La2NiOs3(0001) slab in R-3m, No. 166, spin-paired calculation; r2SCAN; E_vac − E_F: 2.17 eV
MnB in I41/amd, (001) surface; r2SCAN; E_vac − E_F: 3.67 eV
C49 TiSi2 in Cmcm, (111) surface; r2SCAN; E_vac − E_F: 4.32 eV; vs measured: TiSi2 (Fddd): work function = 4 eV (approximate mid-value of reported values)
Hf2Zr2CuAu in P4/mmm, (102) surface; r2SCAN; E_vac − E_F: 3.92 eV
ordered Ta0.5Nb0.5Re(110) slab in Fm-3m, No. 225; r2SCAN; E_vac − E_F: 4.72 eV
CaCu4Cd2 in I4/mmm, (001) surface; r2SCAN; E_vac − E_F: 3.86 eV
Ta2W3Si10(041) slab in C2/m, No. 12; r2SCAN; E_vac − E_F: 4.88 eV
NbO2(30-2) slab in P21/c, No. 14; r2SCAN+rVV10; E_vac − E_F: 3.99 eV
Ni3CdZn2Al12(112) slab in I41/amd, No. 141, spin-paired calculation; r2SCAN; E_vac − E_F: 4.21 eV
RuIr2(10-10) slab in P63/mmc, No. 194; r2SCAN+rVV10; E_vac − E_F: 5.29 eV
Cs2Zn2As2Cl(103) slab in I4/mmm, No. 139; r2SCAN; E_vac − E_F: 1.88 eV
Nb19Ge5(11-5) slab in P2/m, No. 10; r2SCAN; E_vac − E_F: 3.83 eV
SrPd2Al2(105) slab in I4/mmm, No. 139; PBEsol; E_vac − E_F: 3.30 eV
MoB in P21/m, (10-1) surface; r2SCAN; E_vac − E_F: 4.69 eV
LaIrSb3(111) slab in Pbcm, No. 57; r2SCAN; E_vac − E_F: 3.92 eV
CoMn4N5 in I4/m, (310) surface; r2SCAN; E_vac − E_F: 3.63 eV
BaAl2Ge2(104) slab in I4/mmm, No. 139; PBEsol; E_vac − E_F: 3.50 eV
CoAsTe(110) slab in Pmn21, No. 31, spin-paired calculation; r2SCAN+rVV10; E_vac − E_F: 4.77 eV
Pt2Mo-type MoNi2 in Immm, (010) surface, no spin; r2SCAN; E_vac − E_F: 5.16 eV
Ba6HfTe4S6(11-20) slab in P-3, No. 147; r2SCAN+rVV10; E_vac − E_F: 3.18 eV
MnRhSn(11-24) slab in P63/mmc, No. 194; r2SCAN; E_vac − E_F: 4.39 eV
LiLaMg2(210) slab in F-43m, No. 216; r2SCAN; E_vac − E_F: 2.99 eV
MnAg3(114) slab in Imma, No. 74; r2SCAN; E_vac − E_F: 4.40 eV
In8AsO8(211) slab in Fm-3m, No. 225; PBEsol; E_vac − E_F: 4.72 eV